Computed values

crystal & symmetry & case & method & remark & result \\
\hline
Ti$_2$FeCo & P4/mmm & - & PBEsol+DMFT & - & largest lasting moment of a d shell in the paramagnet 0.363 μB; largest instantaneous moment of a d shell 1.675 μB; mass enhancement of the quasiparticles 1.485 \\
Pd$_2$Pb & P6$_3$/mmc & - & SCAN+rVV10 & - & volume 18 Å³ per atom \\
SrMgSn$_2$Se$_4$ & Cmmm & +1.5% biaxial strain in the (100) plane & PBEsol & - & volume 26 Å³ per atom \\
Ru$_3$Mo$_4$ & I4/mmm & on the lattice of W3Mo4 & HSEsol & - & density of states within about 0.2 eV of the Fermi level 0.764 states/eV per atom \\
ICl3 & P-1 & - & TASK & doubtful & electron effective mass 1.01 electron masses \\
HgGeTe & C2/m & at 1.5 GPa & PBEsol & - & density 8.152 g/cm³; mean distance to the nearest neighbour 2.806 Å \\
lithium orthotantalate & Pmn2$_1$ & at 2.5 GPa & GLLB-SC & - & electron effective mass 1.21 electron masses \\
Sc$_2$FeAlC & P4/mmm & at 6 GPa & HSE06 & - & volume 14 Å³ per atom \\
SnGeSeTe & R-3m & R-3m order with 12% unlike pairs & PET-MAD-S 1.6 (machine-learned potential) & - & formation energy -0.2 eV per atom \\
ZnIrF$_6$ & R$\bar{3}$ & - & r2SCAN & - & lattice constant a 4.987 Å; lattice constant c 13.85 Å; density 6.206 g/cm³; mean distance to the nearest neighbour 1.963 Å \\
Sc$_2$CuGeO$_5$ & P3m1 & - & r2SCAN+rVV10 & - & reflectance at 589 nm 14.14 %; refractive index at 589 nm 2.142; extinction coefficient at 589 nm 0.327; refractive index at 193 nm 2.637; extinction coefficient at 193 nm 1.265 \\
VNi$_5$ & Cmmm & - & PBEsol & - & formation energy -0.2 eV per atom \\
lanthanum lutetium oxide & Imma & - & r2SCAN & - & transverse speed of sound in a polycrystal 2.930 km/s; elastic Debye temperature 396.5 K \\
MnNi$_5$Ag$_6$ & Immm & - & vdW-DF-cx & - & magnetic moment 0.5 μB per atom \\
ZrPt$_3$S$_4$Se$_4$ & P3m1 & at 1 GPa & r2SCAN+D3(BJ) & - & lattice constant a 3.655 Å; lattice constant c 21.08 Å; density 7.630 g/cm³; mean distance to the nearest neighbour 2.489 Å; mean distance from the Zr site to its 6 nearest neighbours 2.560 Å \\
Sn$_4$Hg$_2$S$_3$Te$_3$ & Pm & at 2 GPa & HSE06 & - & lattice constant a 7.458 Å; lattice constant b 4.317 Å; lattice constant c 10.88 Å; density 6.590 g/cm³; mean distance to the nearest neighbour 2.689 Å; shortest distance from Hg to its first shell of neighbours 2.489 Å \\
Fe$_3$Co$_3$Pd$_2$ & P4mm & - & PBEsol & doubtful & magnetocrystalline anisotropy (positive for an easy axis) 0.035 meV/atom; magnetocrystalline anisotropy per volume (positive for an easy axis) 0.467 MJ/m³ \\
Ti$_3$V$_2$C$_3$N$_2$ & I4/mmm & - & MACE-MPA-0 (machine-learned potential) & - & bulk modulus 288 GPa \\
Hf$_4$CoP & P4/mcc & -2.25% uniaxial strain along [001] & r2SCAN & doubtful & energy relative to the unstrained cell 5.745 meV/atom \\
TiPt$_2$Al$_4$ & R$\bar{3}$m & - & r2SCAN & - & calculated band gap 0.0 eV \\
MgLa3Ru & Pm-3m & - & AM05 & - & volume 33 Å³ per atom \\
Cu$_2$CdSnTe$_4$ & I$\bar{4}$2m & +3% uniaxial strain along [110] & CHGNet 0.3.0 (machine-learned potential) & - & energy relative to the unstrained cell 0.779 meV/atom; uniaxial stress, positive in tension 0.268 GPa \\
SrGeS$_2$ & P4/mmm & - & HSE06 & doubtful: it includes the strain energy of another functional's geometry & formation energy -1.1 eV per atom \\
PdCoCu$_4$ & Pmmm & - & EAM (force field) & without LO-TO splitting & highest zone-center phonon 274 cm⁻¹ \\